crystal  symmetry  system  functional  remark  γ$_{surf}$ [J m⁻²]
RbNaPb2As2  P3m1  (11-20) surface, 8.5 Å film  GGA-PBEsol  -  0.40
(110) TiMnRuAl surface  F$\bar{4}$3m  6.3-Å-thick slab  MS-B86bl  doubtful: it includes the strain energy of another functional's geometry  2.17
Ir  P63/mmc  (0001) surface, 6.6 Å film  r²SCAN  -  2.58
(001) Cd$_2$CuP$_2$O$_8$ surface  P$\bar{1}$  13.0-Å-thick slab  TM  doubtful: it includes the strain energy of another functional's geometry  0.49
(111) L12 YbIn$_3$ surface  -  13.2-Å-thick slab  HSE  doubtful: it includes the strain energy of another functional's geometry  0.65
(11$\bar{2}$0) SrMgCu$_2$Ga$_2$ surface  P$\bar{3}$m1  8.5-Å-thick slab  GGA-PBEsol  -  1.03
Zr3Au  P4/mmm  (110) surface, 11.3 Å film  PET-OMAD-S (machine-learned potential)  -  1.51
(010) NiSiSe surface  Pca2$_1$  11.4-Å-thick slab  HISS  doubtful: it includes the strain energy of another functional's geometry  0.60